{"formula": "sapphire (aluminium oxide)", "case": "pair made of Ga incorporated on the Al sublattice and Y incorporated on the Al sublattice (Ga(Al)–Y(Al)), charge +1, spin 1/2, about C1 symmetry, nucleus: Al with 6 O at 1.80 to 2.02 Å, 2.0 Å from the atom with the most spin", "xc": "r²SCAN on HSE06 geometries", "remark": "the isotropic part lacks core polarization", "isotropic ²⁷Al HFCC [MHz]": -10.5, "²⁷Al dipolar hyperfine coupling b (A_∥ = a_iso + 2b) [MHz]": 0.55}
{"formula": "AlN (aluminum nitride)", "case": "pair made of Li incorporated on the Al sublattice and S incorporated on the N sublattice (Li(Al)–S(N)), charge 0, spin 1/2, about Cs symmetry, nucleus: Al with 4 N at 1.89 to 1.90 Å, 1.89 Å from the atom with the most spin", "xc": "PBEsol on HSE06 geometries", "remark": "the isotropic part lacks core polarization", "isotropic ²⁷Al HFCC [MHz]": -18.1, "²⁷Al dipolar hyperfine coupling b (A_∥ = a_iso + 2b) [MHz]": 0.56}
{"formula": "ordered Hf0.5Zr0.5O2", "sg": "Pc, #7", "case": "pair made of Al incorporated on the Zr sublattice and Y incorporated on the Hf sublattice (Al(Zr)–Y(Hf)), polar orthorhombic phase, Hf and Zr in alternate (001) planes, charge -1, spin 1/2, about C1 symmetry, nucleus: Al with 6 O at 1.92 to 2.01 Å, part of the defect, 1.92 Å from the atom with the most spin", "xc": "r²SCAN on HSE06 geometries", "remark": "this charge is never the stable one; the isotropic part lacks core polarization", "isotropic ²⁷Al HFCC [MHz]": -25.6, "²⁷Al dipolar hyperfine coupling b (A_∥ = a_iso + 2b) [MHz]": 0.88}
{"formula": "cubic Y2O3", "sg": "Ia-3", "case": "Al on Y's site next to interstitial O, charge +1, spin 1/2, on the Y site with 6 O at a mean 2.28 Å, about C1 symmetry, nucleus: Al with 5 O at 1.82 to 2.09 Å, part of the defect, 3.03 Å from the atom with the most spin", "xc": "DD-PBE0 on HSE06 geometries", "remark": "this charge is never the stable one; the isotropic part lacks core polarization", "isotropic ²⁷Al HFCC [MHz]": -4.73, "²⁷Al dipolar hyperfine coupling b (A_∥ = a_iso + 2b) [MHz]": 0.46}
{"formula": "α-quartz silicon dioxide", "case": "pair made of Al incorporated on the Si sublattice and S incorporated on the O sublattice (Al(Si)–S(O)), charge 0, spin 1/2, about C1 symmetry, nucleus: Al with 3 O at 1.69 to 1.71 Å and 1 S at 2.33 Å, part of the defect, 2.33 Å from the atom with the most spin", "xc": "DFT-HSE06", "remark": "the isotropic part lacks core polarization", "isotropic ²⁷Al HFCC [MHz]": -13.6, "²⁷Al dipolar hyperfine coupling b (A_∥ = a_iso + 2b) [MHz]": -0.16}